First-principles data

| Formula | Space group | Method | V/N [Å³/atom] |
|---|---|---|---|
| KCuPuTe3 | Cmcm, No. 63 | r2SCAN+rVV10 | 31.4 |
| EuMgCdTl | F-43m | r2SCAN | 25.7 |
| SnTeO4 | Pnc2, No. 30 | r2SCAN | 13.3 |
| SrBi3 | Immm, No. 71 | r2SCAN+rVV10 | 32.3 |
| C9H12OS5 | P-1, No. 2 | r2SCAN+rVV10 | 10.9 |
| Ni4InSn6 | I-42m | r2SCAN | 19.5 |
| Fe7Al12 | P-1, No. 2 | r2SCAN | 13.6 |
| NaBi(CO3)2 | Pmc21 | r2SCAN | 11.8 |